compound; symmetry; theory; result
Nd3Pd6Sb5; No. 59; DFT (r2SCAN); "Pd–Sb nearest-neighbor distance 2.62 Å; minimum Pd–Pd interatomic distance 2.77 Å; Nd–Sb nearest-neighbor distance 3.30 Å; Nd–Pd nearest-neighbor distance 3.31 Å"
ScInGeBr6; No. 149; hybrid DFT (HSE06); "theoretical minimum direct band gap 3.16 eV; theoretical energy gap including spin-orbit interaction 2.97 eV"
Y2Pd3AuAl4; No. 115; DFT (r2SCAN); "unscreened intraband plasma energy 5.29 eV; unscreened plasma energy (minimum over polarisation directions) 4.50 eV; lowest plasmon energy ħω_pl 12.70 eV; plasmonic quality factor −ε1/ε2 at 633 nm 1.2; total solar absorptance of an opaque surface 31 %; daylight transmittance of a 10 nm film 46 %"
YTiZn4; No. 216; DFT (r2SCAN); "Y 4d projected DOS at the Fermi level (states/eV per Y atom) 0.61; Ti 3d projected DOS at the Fermi level (states/eV per Ti atom) 1.40; Zn 3d projected DOS at the Fermi level (states/eV per Zn atom) 0.011"